First-principles data

We ran SevenNet-0 (machine-learned potential) on HfO₆RuSr₂ (P4/mmm) (at 10 GPa) and found that its volume is 12.7 A^3/atom.